DFT results

r2SCAN meta-GGA run on Cu in Fm-3m, (001) surface, 3.6 Å film finished: mean nearest-neighbour distance = 2.460 Å, slab thickness between the outermost nuclei = 1.690 Å, shortest interatomic contact = 2.460 Å
r2SCAN meta-GGA run on chalcopyrite AgGaS2 in I-42d, (110) surface, 10.0 Å film finished: mean nearest-neighbour distance = 2.307 Å, slab thickness between the outermost nuclei = 9.225 Å, shortest interatomic contact = 2.160 Å
DFT (PBE) run on SnSiO4 in P-421m, (100) surface, 9.1 Å film finished: mean nearest-neighbour distance = 1.767 Å, slab thickness between the outermost nuclei = 8.827 Å, shortest interatomic contact = 1.643 Å
DFT (PBEsol) run on (10-10)-oriented C14 HfAl2 surface, 9.0-Å-thick slab finished: mean nearest-neighbour distance = 2.705 Å, slab thickness between the outermost nuclei = 8.002 Å, shortest interatomic contact = 2.457 Å
DFT (PBEsol) run on PtAl in P4/mmm, (110) surface, 4.5 Å film finished: mean nearest-neighbour distance = 2.589 Å, slab thickness between the outermost nuclei = 2.192 Å, shortest interatomic contact = 2.589 Å
r2SCAN meta-GGA run on TiVGe4 in F222, (110) surface, 4.2 Å film finished: mean nearest-neighbour distance = 2.566 Å, slab thickness between the outermost nuclei = 3.029 Å, shortest interatomic contact = 2.519 Å
DFT (PBEsol) run on (100)-oriented tetragonal LuNi2B2C surface in #139, 5.1-Å-thick slab finished: mean nearest-neighbour distance = 1.815 Å, slab thickness between the outermost nuclei = 3.608 Å, shortest interatomic contact = 1.449 Å
DFT (PBE) run on orthorhombic NiGe in Pnma, (010) surface, 3.5 Å film finished: mean nearest-neighbour distance = 2.390 Å, slab thickness between the outermost nuclei = 2.651 Å, shortest interatomic contact = 2.390 Å
DFT (PBE) run on (100)-oriented orthorhombic MgZnF4 surface in #65, 13.4-Å-thick slab finished: mean nearest-neighbour distance = 1.998 Å, slab thickness between the outermost nuclei = 12.73 Å, shortest interatomic contact = 1.914 Å
DFT-LDA run on TiAu4 in I4/m, (110) surface, 4.5 Å film finished: mean nearest-neighbour distance = 2.685 Å, slab thickness between the outermost nuclei = 3.296 Å, shortest interatomic contact = 2.668 Å
DFT (PBEsol) run on (11-20)-oriented trigonal Hg2SSe surface in #156, 8.5-Å-thick slab finished: mean nearest-neighbour distance = 2.525 Å, slab thickness between the outermost nuclei = 7.001 Å, shortest interatomic contact = 2.475 Å
DFT (PBEsol) run on TaCo2Cu in P3m1, (11-20) surface, 8.0 Å film finished: mean nearest-neighbour distance = 2.379 Å, slab thickness between the outermost nuclei = 6.633 Å, shortest interatomic contact = 2.246 Å